Within RPBE//r2SCAN+rVV10, the reaction O(surface) + 2 HF(g) → 2 F(surface) + H2O(g) on initially bare TiO2-terminated tetragonal SrTiO3(001) surface with 2 F in place of each of 7.4 O per nm² (1.21 nm² cell) (remark: not checked against measurements; a rebuilt layer, which a real surface needn't reach; the slab may be too thin) is found to have a mean reaction energy (from zero up to this coverage) of -1.90 eV and a mean reaction energy (from 5.0 per nm² up to this coverage) of -1.69 eV.